gaseous RhCp(cod)⁺, doublet, cation of: (1,5-cyclooctadiene)(cyclopentadienyl)rhodium; ωB97X-D3(BJ); Rh Hirshfeld charge 0.42 e; Hirshfeld charge of the cyclopentadienyl ligand 0.22 e; Hirshfeld charge on the 1,5-cyclooctadiene ligand 0.35 e; Hirshfeld atomic spin population of rhodium 0.56; Hirshfeld α − β electron population of the cyclopentadienyl ligand 0.28; Hirshfeld spin population on the 1,5-cyclooctadiene ligand 0.16
gaseous Rh(NH2)(OAc)2⁺, doublet, cation of: bis(acetato)(amido)rhodium; ωB97X-D3(BJ); Rh Hirshfeld charge 0.77 e; Hirshfeld charge of the amido ligand 0.28 e; Hirshfeld charge on each acetato ligand -0.02 e; Hirshfeld atomic spin population of rhodium 0.33; Hirshfeld spin density on the amido ligand 0.65; Hirshfeld spin population on each acetato ligand 0.01
gaseous Rh(allyl)(CO)⁺, doublet, cation of: (allyl)(carbonyl)rhodium; ωB97X-D3(BJ); Rh Hirshfeld charge 0.58 e; net charge on the allyl group from Hirshfeld population analysis 0.29 e; total Hirshfeld charge of the carbon monoxide ligand 0.14 e; Hirshfeld atomic spin population of rhodium 1.00; Hirshfeld spin population on the allyl ligand -0.01; carbonyl ligand Hirshfeld spin population 0.01
gaseous RhF⁺, quartet, cation of: rhodium monofluoride; ωB97X-D3(BJ); Rh Hirshfeld charge 1.14 e; F Hirshfeld charge -0.14 e; Hirshfeld atomic spin population of rhodium 2.56; Hirshfeld atomic spin population of fluorine 0.44
gaseous RhCp(CO)(py)⁻, doublet, anion of: carbonyl(cyclopentadienyl)(pyridine)rhodium; ωB97X-D3(BJ); Rh Hirshfeld charge 0.26 e; Hirshfeld charge of the cyclopentadienyl ligand -0.42 e; total Hirshfeld charge of the carbon monoxide ligand -0.24 e; Hirshfeld charge on the pyridine ligand -0.60 e; Hirshfeld atomic spin population of rhodium 0.02; Hirshfeld α − β electron population of the cyclopentadienyl ligand 0.01
gaseous RhO2⁺, singlet, cation of: rhodium dioxide; ωB97X-D3(BJ); Rh Hirshfeld charge 1.15 e; net charge on each O atom from Hirshfeld population analysis -0.07 e
gaseous Rh(OAc)3⁺, doublet, cation of: tris(acetato)rhodium; ωB97X-D3(BJ); Rh Hirshfeld charge 0.83 e; Hirshfeld charge on each acetato ligand 0.06 e; Hirshfeld atomic spin population of rhodium 0.82; Hirshfeld spin population on each acetato ligand 0.06
gaseous Rh(CO)(NH3)⁻, singlet, anion of: ammine(carbonyl)rhodium; ωB97X-D3(BJ); Rh Hirshfeld charge -0.55 e; total Hirshfeld charge of the carbon monoxide ligand -0.49 e; partial charge carried by the NH₃ ligand in the Hirshfeld scheme 0.04 e